Computed values

- LaScTl2Se4 (space group P2/m): TPSSh theoretical max. energy gap near E<sub>F</sub> 1.475 eV, theoretical electronic gap between occupied and empty levels 1.475 eV
- (010)-oriented intermetallic Sr<sub>2</sub>Ag<sub>2</sub>In surface (space group C2/c), film thickness 12.2 Å: mBEEF work function 3.0 eV
- 6R-TaSe<sub>2</sub>, Sr substituting for Ta (site 1 of 2), 1/8 substitution: HSE06+D3(BJ) (remark: doubtful: it includes the strain energy of another functional's geometry) substitution energy 1.1 eV
- (10-10)-oriented intermetallic WRu<sub>5</sub> surface (space group P-62m), film thickness 8.2 Å: HSE06 theoretical energy band gap 0.0 eV
- beryllium copper gallium selenide (Be<sub>2</sub>CuGaSe<sub>4</sub>) (space group I-42m): HSE06 harmonic average of the effective mass of holes over crystal directions 0.376 m_e
- FePt5Zn4 (space group P4/mmm), (110) surface, 4.0 Å film: HSE06 (remark: doubtful: it includes the strain energy of another functional's geometry) surface energy per unit area 1.7 J/m^2
- lutetium nickel aluminum germanide (Lu<sub>3</sub>NiAl<sub>3</sub>Ge<sub>2</sub>) (space group P-62m): v2-sregTM DOS near E<sub>F</sub> (about ±0.4 eV) 0.421 states/eV per atom
- intermetallic SrLa<sub>3</sub>Zn<sub>2</sub> (space group P4/mmm): PBEsol V/N 31 Å^3/atom
- Li<sub>3</sub>PSe<sub>4</sub> (space group Pmn2<sub>1</sub>): BLYP formation energy -0.9 eV per atom
- (100)-oriented intermetallic MgGa<sub>2</sub>Al<sub>2</sub> surface (space group I4/mmm), film thickness 6.2 Å: HSE06 theoretical energy band gap 0.0 eV
- vanadium germanide (V<sub>7</sub>Ge) (space group I4/mmm): r²SCAN DOS near E<sub>F</sub> (about ±0.4 eV) 1.165 states/eV per atom
- (110)-oriented intermetallic Sc<sub>3</sub>CoCu<sub>2</sub> surface (space group P4/mmm), film thickness 8.9 Å: PBEsol total magnetic moment per atom 0.0 μB per atom